DFT results

crystal; symmetry; case; method; result
alpha-Al2O3; R-3c; Ca on Al's site next to Ca on Al's site, charge -1, spin 1/2, about C1 symmetry; PBEsol on HSE06 geometries; "total spin population on the Al atoms 0.00 electrons; total spin population on the Ca atoms 0.02 electrons; total spin population on the O atoms 0.99 electrons"
quartz-type GeO2; -; Al substituting for Ge paired with a vacancy on the O sublattice, q = 0, S = 1/2, approximately C1 symmetry; PBEsol on HSE06 geometries; "total spin population on the Al atoms 0.00 electrons; total spin population on the Ge atoms 0.59 electrons; total spin population on the O atoms 0.40 electrons"